DFT results

We ran G0W0 from r2SCAN on LiNO3 (P4332) and found that its least direct gap by G0W0 from r2SCAN is 9.31 eV and its excess of the least direct gap over the band gap by G0W0 from r2SCAN is 0.03 eV.